Calculated properties

Si:B ([B] = 10^20.3 cm⁻³) grown at 1200 °C by r2SCAN -> decimal logarithm of the hole number density per cubic centimetre 20.30, acceptor binding energy 0.0274 eV, μ − μ_sat 0.0778 eV
Na2MoO4 [Fddd] by an optimally tuned hybrid (PBE-based) -> tuned fraction of short-range exact exchange 28.1 %, spread of the Wannier function used for tuning 3.11 Å²
BiTiO3Br [C2/m] by HSE06 hybrid DFT -> calculated bandgap 3.42 eV
barium fluorotitanate (BaTiF6) [R-3m] by r2SCAN meta-GGA -> crystallographic density D_x 4.34 g cm⁻³, energy above the lowest-energy combination of other phases -96 meV per atom, crystal binding energy relative to isolated atoms 5.47 eV/atom